Compound & Symmetry & Method & abs. cross section per particle volume (small sphere in water, 400–700 nm) [μm²/μm³] & abs. cross section per particle volume (small sphere in water, 700–1350 nm) [μm²/μm³] \\
\hline
GeS & Amm2, orthorhombic & r²SCAN+rVV10 & 6.0 & 0.89 \\
HfZrMnRh & P4mm, tetragonal & DFT-r2SCAN & 10 & 4.8 \\
Y₆GaP₂S₃ & C2/m, monoclinic & DFT-r2SCAN & 19 & 12 \\
Y₆PSe₂S₃ & C2/m, monoclinic & DFT-r2SCAN & 43 & 6.8 \\